Calculated properties

With r2SCAN meta-GGA, we obtain for Mo interstitial in a-SiBCN with 8% H (charge +4, Fermi level at mid-gap, mean over cells' lowest sites) (remark: not checked against measurements; the glass is a bond-switching model; the guest binds to a flaw of the glass in some cells; the glass settled further in some cells) a formation energy with μ_Mo = E(bulk Mo) of 5.81 eV and a solution energy relative to a free Mo atom of 0.20 eV.
With scalar-relativistic CCSD(T), we obtain for an isolated pair of neutral S and Cu atoms (lowest electronic state found, head-on collision, by centre-of-mass energy) (remark: not checked against measurements; less sure, as one determinant describes the pair poorly) a minimum interatomic separation R_min in a collision at 3000 eV of 0.3219 Å.
With ωB97M-V//ωB97X-D3(BJ), we obtain for the gas-phase dissociation FeI3⁻ → FeI2 + I⁻ (remark: not checked against measurements; unsure, as CCSD(T) disagrees) a dissociation energy at 0 K of 2.47 eV.
With r2SCAN meta-GGA, we obtain for Cu at the (20-21)[1-210] symmetric tilt grain boundary in hcp Ru (substituting for Ru 1.2 Å from the boundary plane, one solute atom per 0.72 nm²) (remark: this method missed its lab check) a ΔE_seg (bulk Ru substitutional reference, negative = exothermic segregation) of -0.46 eV.
With r2SCAN with semicore states, we obtain for an O atom (bonded to 4 In at 2.15 to 2.38 Å) in amorphous ternary oxide containing indium and gallium in a mole ratio of 3 to 1 (defect-free, quenched sample 1) (remark: such values missed their lab check; a learned potential made the glass) a ¹⁷O NMR quadrupolar coupling parameter C_Q of 1.79 MHz.
With B2GP-PLYP-D3(BJ)//ωB97X-D3(BJ), we obtain for gaseous AgCl(PMe3) (name: chloro(trimethylphosphine)silver) (remark: not checked against measurements) a VIE of 8.98 eV and an ionization energy (adiabatic) of 8.67 eV.
Calculations on NH3* + Cl* → NH2* + HCl* over Mo(110) at an Cl precoverage of 8.9 per nm² (1.12 nm² cell) with rev-vdW-DF2 (remark: not checked against measurements; the layer rearranges into a higher form than its reference, and a lower one may exist) yield a reaction energy at infinite separation of the adsorbed species of 0.65 eV.
Calculations on the reaction N-H* + Mo(NtBu)2(NMe2)2 → N-Mo(NtBu)2(NMe2)* + HNMe2 (Mo(NtBu)2(NMe2)2 = bis(tert-butylimido)bis(dimethylamido)molybdenum) at a full inhibitor layer of acetic acid (bound by AcOH + NH2* → C2H3O2* + NH3; 4.3 per nm²) on amorphous Si3N4 surface with 4.3 NH2 nm⁻² and 4.3 NH nm⁻² (1.16 nm² cell, gas at 10 Pa) with transition-state theory on optB88-vdW//r2SCAN+rVV10 (remark: not checked against measurements; an unconfirmed saddle; crowded by its periodic images; its edge-sharing tetrahedra may be unusually reactive; one patch of a glass that a learned potential made; the slab has a lower form; with estimated vibrations) yield an Arrhenius activation energy referenced to the adsorbed state at 250 °C of 2.15 eV and a log10(k/s⁻¹) from the adsorbed state at 250 °C of -10.1.